We ran WC+SOC on orthorhombic Mo4 Nb1 W1 (Cmmm) and found that its calculated electronic band gap is 0.00 eV.
When zincblende aluminum monophosphide is calculated with HSE06 hybrid DFT, the calculated electronic band gap is 2.34 eV. In the lab, it shows a band gap of 2.41 eV (zincblende, 298 K, indirect).
We ran RS-DDH on triclinic K2 Se3 Sn1 (P-1) ((001) biaxial strain, ε = -0.5%) and found that its calculated electronic band gap is 3.25 eV.
We ran DFT (PBEsol) on tetragonal Ca1 Cd3 La2 (P4/mmm) (at the lattice parameters of CaLa$_2$Zn$_3$) and found that its calculated electronic band gap is 0.00 eV.